* strontium silver bismuth fluoride (SrAg<sub>2</sub>BiF<sub>8</sub>) in P-1, (-122) face, outermost layer SrAg<sub>2</sub>BiF<sub>8</sub>, subsurface SrAg<sub>2</sub>BiF<sub>8</sub>: r2SCAN meta-GGA surface energy 0.45 J/m2